First-principles data

Crystal; Space group; Theory; Remark; Formation energy [eV/atom]
Mn3PdPt2Ni6; C2/m; SevenNet-0 (machine-learned potential); -; -0.14
Mg5Y3; I4/mmm; PET-OMAD-S (machine-learned potential); -; -0.08
ZrNbN2; Pmma; MS-B86bl; -; -1.28
Ti3Ru; Immm; HSE06; doubtful: it includes the strain energy of another functional's geometry; -0.49
Ag2GaAl2; P2/m; HSE06; doubtful: it includes the strain energy of another functional's geometry; 0.10
IrSi2; Pnnm; r2SCAN; -; -0.41
InGeSb; R-3m; HSE06; -; 0.01
GeHfO4; P21/c; rev-vdW-DF2; doubtful: it includes the strain energy of another functional's geometry; -2.72
TaBTe; R-3m; r²SCAN+D3(BJ); -; -0.55
TaAlCu4; F-43m; mBEEF; -; 0.03
ScAuTe2; R3m; PBEsol; -; -0.70
ordered Na0.5Li0.5CaSb0.5P0.5; Pm; r2SCAN; -; -0.99
ScAg2In; Fm-3m; HSE06; doubtful: it includes the strain energy of another functional's geometry; -0.36
TaCoAl; Imma; LDA; doubtful: it includes the strain energy of another functional's geometry; -0.41
BiSb3Te4I4; P3m1; LDA; -; -0.45
YHf2N3; P-3m1; SevenNet-0 (machine-learned potential); -; -1.78
AgSe2O5; C2/c; rVV10; -; -0.68
ordered Ca0.8Ba0.2Te; I4/mmm; PBEsol; -; -1.64
MgYSn2; P4/mmm; MACE-MPA-0 (machine-learned potential); -; -0.51
KCoS2; R3m; PET-OMat-S (machine-learned potential); -; -0.64
MgCdHgTe3; P-4m2; PET-OMAD-S (machine-learned potential); -; -0.44
Zr3Ti3Sn2Si; P-62m; PBEsol; -; -0.68
ordered Sn0.2Ge0.8S0.2Se0.8; R3m; HSE06; -; -0.21
VGa; Cmmm; PET-OMAD-S (machine-learned potential); -; -0.22